Simulation summary

monoclinic SnIrSe4 [C2/m, No. 12]
functional: r2SCAN+D3(BJ)
formation energy: -0.4 eV per atom

tetragonal Al2In6Ba [P4/mmm, No. 123]
functional: MS-B86bl
formation energy: -0.1 eV per atom

Ti4V2Co5Ir [Cm]
functional: PBEsol
formation energy: -0.4 eV per atom

Ta4GaTe4S4 [F-43m]
functional: LDA
formation energy: -0.8 eV per atom

monoclinic ScY2H3I6 [Cm, No. 8]
functional: r2SCAN+D3(BJ)
formation energy: -1.5 eV per atom

Sc3BiS6 [P21/m]
functional: SCAN
remark: doubtful: it includes the strain energy of another functional's geometry
formation energy: -1.7 eV per atom

Co3Ni5Cu2 [P3m1]
functional: SevenNet-l3i5 (machine-learned potential)
formation energy: 0.0 eV per atom

monoclinic Sn2GeSi2 [C2/m, No. 12]
functional: r2SCAN
formation energy: 0.1 eV per atom

orthorhombic Ga4InAsSb4 [Imm2, No. 44]
functional: BEEF-vdW
remark: doubtful: it includes the strain energy of another functional's geometry
formation energy: -0.2 eV per atom

orthorhombic Au7AgHf [Fmm2, No. 42]
functional: r2SCAN
formation energy: -0.2 eV per atom

tetragonal Al2GaMn [I4/mmm, No. 139]
functional: PBEsol
formation energy: -0.2 eV per atom

CsMgAgS2 [Cmme]
functional: PBEsol
formation energy: -1.0 eV per atom

VPt12Pd3 [P4/mmm]
functional: r2SCAN
formation energy: -0.2 eV per atom

monoclinic Sn3Si3Ge8 [Cm, No. 8]
functional: r2SCAN
formation energy: 0.1 eV per atom

Sc4RuPd3 [P4/mmm]
functional: SevenNet-0 (machine-learned potential)
formation energy: -0.9 eV per atom

orthorhombic BiSr2KO5 [Immm, No. 71]
functional: PBEsol
formation energy: -2.0 eV per atom

tetragonal Ni4Pd4Pt [I4/mmm, No. 139]
functional: HSE06
remark: doubtful: it includes the strain energy of another functional's geometry
formation energy: -0.2 eV per atom

hexagonal Al4Pd2Sc3 [P-6, No. 174]
functional: TPSS
remark: doubtful: it includes the strain energy of another functional's geometry
formation energy: -0.7 eV per atom

tetragonal Ba8Sb3AsH4 [I4mm, No. 107]
functional: mBEEF
remark: doubtful: it includes the strain energy of another functional's geometry
formation energy: -1.0 eV per atom

Al2InSi3C3N3 [P31m]
functional: RPA@r2SCAN
formation energy: -0.7 eV per atom

TaCoTe2 [P21/c], sheet, 1 layer
functional: BEEF-vdW
remark: doubtful: it includes the strain energy of another functional's geometry
formation energy: -0.2 eV per atom

trigonal BiInAuNi3 [P3m1, No. 156]
functional: SevenNet-0 (machine-learned potential)
formation energy: 0.0 eV per atom

hexagonal Zn6Pt3Ba2 [P-62m, No. 189]
functional: PET-MAD-S 1.6 (machine-learned potential)
formation energy: -0.5 eV per atom

tetragonal Ga2Co2Y [I4/mmm, No. 139]
functional: r2SCAN
formation energy: -0.4 eV per atom